Calculations on Cd2SeTe (P3m1, no. 156) with bond-order (force field) yield a C44 of 17.46 GPa. Calculations on Cs5RbBr6 (P2/m, no. 10) (-0.8% uniaxial strain parallel to [100]) with PET-OMAD-S+D3(BJ) (machine-learned potential) yield a cell volume per atom of 34.7 A^3/atom. Calculations on Ga4PBi2Sb (I-42m, no. 121) (+3% uniaxial strain parallel to [001]) with PBEsol yield a mean transverse normal strain of -0.926 %. With LDA, we obtain for TiZr2O6 (P-3m1, no. 164) (cell parameters taken from HfZr2O6) a calculated lowest direct bandgap of 1.908 eV.